DFT results

1. LaZn4Ga2 (Cmmm, orthorhombic), 10 GPa: r2SCAN DOS near EF (about ±0.2 eV) 0.268 states/eV per atom
2. CO2 (P42/mnm, tetragonal), 1.5 GPa: rVV10 (remark: doubtful: two programs disagree under rVV10) hole effective mass (harmonic mean over directions) 2.501 m_0
3. V4CrCo3 (P4/mmm, tetragonal), +2% biaxial strain parallel to (001): mBEEF magnetization M 0.66 μB/atom
4. Ge5S2SeTe2 (I4mm, tetragonal): mTASK electron band mass 0.18 m_0
5. Ce2Co2PbGeH2 (P4mm): AM05 DOS near EF (about ±0.2 eV) 1.877 states/eV per atom, near-EF spin polarization 37.29 %, maximum local spin moment 0.356 μB
6. Cu6Sn2BiSb (P-6m2, hexagonal): PET-OMAD-S (machine-learned potential) lowest Γ-point phonon frequency excluding acoustic modes (imaginary reported as negative) -31.52 cm^-1
7. CaAg2GeS3Se (P21), on the lattice of SrAg2GeS3Se: optB88-vdW calculated Eg 0.60 eV
8. CaRhAs (P213, cubic): WC atomic volume 21.4 Å³ per atom